First-principles data

RPBE//rev-vdW-DF2 predicts that adsorbed MoF4 on the Si-terminated (110) surface of Mo3Si at a preadsorbed Si coverage of 17.7 atoms nm⁻² (1.35 nm² of surface per periodic cell) (remark: the same calculation in rev-vdW-DF2 missed its lab check on clean surfaces; the surface itself rearranges; the search may have missed a lower arrangement of the layer) has a chemisorption or physisorption energy (negative if bound) of -0.85 eV.
rev-vdW-DF2 gives the N2 adsorbate on Ir(111) precovered with ethylcyclopentadienyl at an areal density of 1.9 nm⁻² (1.61 nm² of surface per periodic cell) (remark: this method missed its lab check on clean surfaces) a chemisorption or physisorption energy (negative if bound) of -0.51 eV.